{"formula": "Sr8CaMg2", "sg": "C2/m", "xc": "DFT-r2SCAN", "net magnetization [T]": 0.019, "degree of spin polarisation at the Fermi energy [%]": -8}